Computed values

TlMnFeCl₆ (P312) by r2SCAN+U+rVV10 shifted to the HSE06 gap => refractive index at 589 nm (E ⊥ c) 2.24, refractive index for 589 nm light polarised parallel to the c-axis 2.20
Tl₃Bi₃NpSe₈ (R3̄m) by r2SCAN+rVV10 shifted to the HSE06 gap => refractive index at 589 nm (E ⊥ c) 4.44, refractive index for 589 nm light polarised parallel to the c-axis 4.41
AgPbInF₆ (P4₂nm) by r2SCAN shifted to the HSE06 gap => refractive index at 589 nm (E ⊥ c) 1.62, refractive index for 589 nm light polarised parallel to the c-axis 1.65
Na₃Cd₂AuO₆ (C2/m) by r2SCAN shifted to the HSE06 gap => refractive index at 589 nm normal to the ab plane 2.18, real part of the refractive index for E ∥ a at 589 nm 2.33, index of refraction along b at a wavelength of 589 nm 2.35
NaBiS₂ (sodium bismuth sulfide) (R3̄m) by r2SCAN shifted to the HSE06 gap + spin-orbit coupling => refractive index at 589 nm (E ⊥ c) 4.02, refractive index for 589 nm light polarised parallel to the c-axis 3.28
tetragonal Rb₂KInF₆ by r2SCAN shifted to the HSE06 gap => refractive index at 589 nm (E ⊥ c) 1.43, refractive index for 589 nm light polarised parallel to the c-axis 1.44
Bi12MnO20 (C2) by r2SCAN+U shifted to the HSE06 gap => index of refraction along b at a wavelength of 589 nm 2.37, real part of the refractive index for E ∥ a at 589 nm 2.38, refractive index at 589 nm normal to the ab plane 2.41
CsBrO₄ (cesium perbromate) (I4₁/amd) by r2SCAN shifted to the HSE06 gap => refractive index at 589 nm (E ⊥ c) 1.65, refractive index for 589 nm light polarised parallel to the c-axis 1.64
C₁₂H₃₆I₄O₆S₆Zn (R3̄) by r2SCAN+rVV10 shifted to the HSE06 gap => refractive index at 589 nm (E ⊥ c) 1.77, refractive index for 589 nm light polarised parallel to the c-axis 3.66
Li₂PaUN₄ (I4̄m2) by r2SCAN shifted to the HSE06 gap => refractive index at 589 nm (E ⊥ c) 2.78, refractive index for 589 nm light polarised parallel to the c-axis 2.75
BiNiCrO5 (P-1) by r2SCAN+U shifted to the HSE06 gap => principal refractive index at 589 nm (19° from b) 2.44, refractive index (589 nm, nearly ⊥ bc plane) 2.48, refractive index at 589 nm at 5° to the c axis 2.83
C₂₂H₁₈Ag₄N₄O₈ (P1̄) by r2SCAN+rVV10 shifted to the HSE06 gap => refractive index n at 22° from [100] (λ = 589 nm) 1.73, refractive index at 589 nm at 55° to the c axis 1.97, principal refractive index at 589 nm (29° from b) 2.09
Fe₃Pa(BO₃)₄ (P1) by r2SCAN+U shifted to the HSE06 gap => principal refractive index at 589 nm (51° from b) 1.44, refractive index at 589 nm at 20° to the c axis 1.98, refractive index n at 36° from [100] (λ = 589 nm) 2.11
RbTlS (Pnma) by r2SCAN+rVV10 shifted to the HSE06 gap => real part of the refractive index for E ∥ a at 589 nm 2.49, index of refraction along b at a wavelength of 589 nm 2.53, refractive index for 589 nm light polarised parallel to the c-axis 2.52
Ba2ErInS5 (Cmc21) by r2SCAN+rVV10 shifted to the HSE06 gap => real part of the refractive index for E ∥ a at 589 nm 2.45, index of refraction along b at a wavelength of 589 nm 2.40, refractive index for 589 nm light polarised parallel to the c-axis 2.44
Tl₂Te₃ (dithallium tritelluride) (C2/c) by r2SCAN+rVV10 shifted to the HSE06 gap => index of refraction along b at a wavelength of 589 nm 4.86, refractive index n at 29° from [100] (λ = 589 nm) 6.02, refractive index at 589 nm at 45° to the c axis 6.32
Sr2ScSbO6 (C2/m) by r2SCAN shifted to the HSE06 gap => index of refraction along b at a wavelength of 589 nm 1.92, refractive index along a* (λ = 589 nm) 1.92, refractive index for 589 nm light polarised parallel to the c-axis 1.94
CsYSnBr₆ (P312) by r2SCAN+rVV10 shifted to the HSE06 gap => refractive index at 589 nm (E ⊥ c) 1.96, refractive index for 589 nm light polarised parallel to the c-axis 1.89
Na₃La₂PuSe₆ (C2/m) by r2SCAN+rVV10 shifted to the HSE06 gap => n(589 nm) nearly ⊥ ab 2.20, index of refraction along b at a wavelength of 589 nm 2.37, refractive index n at 3° from [100] (λ = 589 nm) 2.38
NaLaHgF₆ (P3) by r2SCAN shifted to the HSE06 gap => refractive index at 589 nm (E ⊥ c) 1.63, refractive index for 589 nm light polarised parallel to the c-axis 1.65
Ba₃P₄O₁₃ (barium tetraphosphate) (P1) by r2SCAN shifted to the HSE06 gap => refractive index at 589 nm at 34° to the c axis 1.63, refractive index n at 27° from [100] (λ = 589 nm) 1.64, principal refractive index at 589 nm (45° from b) 1.64
Tl6Ge2O7 (P-3) by r2SCAN shifted to the HSE06 gap => refractive index at 589 nm (E ⊥ c) 2.23, refractive index for 589 nm light polarised parallel to the c-axis 2.21
hulsite (Fe₃O₂(BO₃)) by r2SCAN+U shifted to the HSE06 gap => real part of the refractive index for E ∥ a at 589 nm 1.57, refractive index at 589 nm normal to the ab plane 2.15, index of refraction along b at a wavelength of 589 nm 2.17
Hg3PaSe2Br6 (C2/m) by r2SCAN+rVV10 shifted to the HSE06 gap => n(589 nm) nearly ⊥ ab 2.15, index of refraction along b at a wavelength of 589 nm 2.49, refractive index n at 5° from [100] (λ = 589 nm) 3.54